{"compound": "YPd2Al3 intermetallic", "space_group": "No. 191", "method": "DFT-r2SCAN", "remark": "without LO-TO splitting", "maximum zone-center phonon frequency (no LO-TO splitting) [1/cm]": 457}
{"compound": "Li2MnSiSe4", "space_group": "No. 121", "system": "(001) in-plane biaxial strain of +1.5%", "method": "MS2", "magnetic moment per atom [μB/atom]": 0.62}